Calculated properties

Task: estimate the GGA-PBEsol result for Cu at the Σ7 (21-30)[0001] STGB in hcp Ru (1.64 solute atoms per nm²) (remark: the same calculation in r2SCAN missed its lab check).
Answer: ΔE_seg of the lowest-energy segregation site vs. the most stable bulk Ru site (negative = favourable) -0.75 eV